Computed values

1. Ru3Rh2Co2 in C2/m, #12: MACE-MPA-0 (machine-learned potential) Hill-averaged shear modulus G_H 146.5 GPa, Hill-averaged Young's modulus 371.9 GPa, Poisson's ratio ν_H in the Hill approximation 0.270, polycrystalline longitudinal sound velocity 6.442 km/s, polycrystalline transverse sound velocity 3.619 km/s, Debye temperature derived from elastic moduli 506.0 K
2. Ga2Al3BAs6 in Cm, #8: PET-OMAD-S (machine-learned potential) Hill-averaged shear modulus G_H 40.76 GPa, Hill-averaged Young's modulus 103.0 GPa, Poisson's ratio ν_H in the Hill approximation 0.263, empirical-model Hv 6.154 GPa, polycrystalline longitudinal sound velocity 5.337 km/s, polycrystalline transverse sound velocity 3.027 km/s